{"compound": "CdO", "space_group": "I4/m", "system": "(110) surface, 12.8 Å film", "experiment": "CdO (Fm-3m): mean surface energy 0.5 J/m² (rough surface enthalpy from heat of dissolution of powder, heat of solution calorimetry)", "method": "PBEsol+D3(BJ)", "surface energy σ [J m⁻²]": 0.68}